{"compound": "amorphous In-Ga-Zn oxide (In:Ga:Zn = 4:1:1)", "system": "In atom (neighbours O at 2.14, 2.14, 2.15, 2.19 and 2.22 Å; H at 2.06 Å; nearest metal In at 3.19 Å; 2.06 Å from the defect) at an O vacancy holding one H (charge +1; as H on metal; the missing O was bonded to 3 In; nearest metals In at 2.1 Å, In at 2.2 Å, In at 2.2 Å, In at 3.0 Å and In at 3.5 Å)", "method": "HSE06 ΔSCF on r2SCAN geometries", "remark": "not checked against measurements; a learned potential made the glass; without the cell's charged background, about 0.2 eV higher per unit of positive charge", "ΔBE(In 3d) relative to the In mean in the defect-free film [eV]": 0.31}
{"compound": "one In atom on free-standing monolayer graphene with a single C vacancy at 2% biaxial stretching", "method": "r2SCAN+rVV10", "remark": "this method missed its lab check", "binding strength at the deepest site, measured from the isolated atom (positive if bound) [eV]": 2.91, "energy at the penetration transition state, referenced to the free atom [eV]": 0.01, "energy relative to bulk In at its deepest site [eV]": -0.27, "energy change on moving one In atom from the bulk to the transition state for crossing the sheet [eV]": 2.65, "energy at the most stable site relative to an adatom on the pristine sheet [eV]": -1.79, "energy relative to an adatom on the pristine sheet at the transition state for passing through [eV]": 1.14}